At the DFT (r2SCAN) level, NbPt₈ in No. 139 shows a density of states within about 0.4 eV of the Fermi level of 0.781 states/eV per atom.

At the DFT (PBEsol) level, the point defect Fe_Ni in MgNiSn₂ in No. 65 (1 in 9) shows a density of states within about 0.4 eV of the Fermi level of 0.420 states/eV per atom, a spin polarisation near the Fermi level of -10.10 %, a net spin moment of the cell of 1.049 μB and a largest spin moment on one atom of 1.241 μB.

According to vdW-DF-C09, W₂VSe₆ in No. 8 has a density of states within about 0.4 eV of the Fermi level of 0.397 states/eV per atom.

According to DFT (r2SCAN), In substituting for Pd (13-fold site) in La2Rh2Pd4B in P4/mmm (1 in 16) has a density of states within about 0.4 eV of the Fermi level of 0.125 states/eV per atom.

At the rev-vdW-DF2 level, the point defect Au_In (4-fold site) in Ba₂Mg₄In₃Ga in No. 21 (1 in 9) shows a density of states within about 0.4 eV of the Fermi level of 0.559 states/eV per atom.

According to vdW-DF2, the neutral point defect Ag_Au (next to 6 Ag and 7 Au) in PtAu₈Ag₆ in No. 148 (30-atom cell) has a density of states within about 0.4 eV of the Fermi level of 0.269 states/eV per atom.

At the vdW-DF-cx level, a neutral La vacancy in La2AgSi3 in P-6m2 (24-atom cell) shows a density of states within about 0.4 eV of the Fermi level of 0.603 states/eV per atom.

At the hybrid DFT (HSE06) level, the neutral point defect Geᵢ in Sr₂IrPt₃Ge₄ in No. 115 (30-atom cell) shows a density of states within about 0.4 eV of the Fermi level of 0.326 states/eV per atom.

At the DFT-LDA level, the point defect C_N in Ti₂N (dititanium nitride) in No. 164 (1 in 9) shows a density of states within about 0.4 eV of the Fermi level of 0.840 states/eV per atom.

At the DFT (r2SCAN) level, MoNbAs₃ in No. 12 shows a density of states within about 0.4 eV of the Fermi level of 0.448 states/eV per atom.

At the hybrid DFT (HSE06) level, Zr₃MoSi₂ in No. 26 shows a density of states within about 0.4 eV of the Fermi level of 0.500 states/eV per atom.

At the vdW-DF3-opt2 level, the point defect Mn_Mo (site 2 of 4) in MoRu₂ in No. 156 (25% Mn) shows a density of states within about 0.4 eV of the Fermi level of 0.927 states/eV per atom.